At the r2SCAN level, an O atom (bonded to 2 In and 2 Zn; 2.69 Å from the defect) at interstitial H (charge -1; as H on metal; nearest metals Ga at 1.6 Å, Zn at 1.8 Å, Ga at 3.0 Å, Zn at 3.2 Å and Ga at 3.3 Å) in a-InGaZnO$_4$ (low density, 5.24 g/cc) (remark: not checked against measurements; a learned potential made the glass; usually not the lowest form at this charge; without the cell's charged background, about 0.2 eV higher per unit of positive charge; with the core hole its sign may differ) shows an O 1s BE shift (initial state only) vs. mean O BE of the defect-free film of 0.10 eV and an O 1s binding energy shift in the initial-state approximation, relative to the same atom without the defect of -0.04 eV.